Simulation summary

crystal; space group; functional; theoretical band gap [eV]
Hg4Cu; I4/mmm, tetragonal; HSE; 0.00